Simulation summary

When Cr2InS4 (I41/amd, #141) is calculated with HSE, the maximum atom-resolved spin moment is 3.300 Bohr magnetons.
When a neutral Pd-on-Te antisite in CrPd5Te (P4/mmm) (28-atom cell) is calculated with r²SCAN (remark: not the ground state), the density of states N(E) averaged over approximately E_F ± 0.4 eV is 0.775 states/eV per atom, the spin polarization near the Fermi level is 46.69 %, the total spin moment per cell is 12.84 Bohr magnetons and the maximum atom-resolved spin moment is 3.432 Bohr magnetons.